First-principles data

Within DFT (r2SCAN), orthorhombic Au<sub>6</sub>Bi<sub>3</sub>SbSn<sub>2</sub> (space group Amm2) (ε_[001] = -1.6%, uniaxial) is found to have a distance from Bi to its farthest first-shell neighbor of 3.047 Å and a mean strain normal to the load axis of 0.273 %. orthorhombic Al<sub>2</sub>Fe<sub>3</sub>Mn (space group Cmmm) (under an applied pressure of 4 GPa) was studied in DFT (PBEsol), where its distance from Mn to its farthest first-shell neighbor equals 2.429 Å and its relative change in volume ΔV/V<sub>0</sub> equals -1.834 %.